Cu2Ta3NbSb6 (space group Fmm2) was studied in r2SCAN meta-GGA, where its mean bond length at the Ta site for 9-fold coordination equals 2.877 Å.